{"compound": "ZrHg", "space_group": "No. 123", "system": "titanium substituting for zirconium (Ti_Zr), 1/16 substitution", "method": "DFT-r2SCAN", "remark": "doubtful", "DOS near EF (about ±0.4 eV) [states/eV per atom]": 0.798, "DOS spin polarization near EF [%]": -5.19, "M_tot per cell [Bohr magnetons]": 3.974}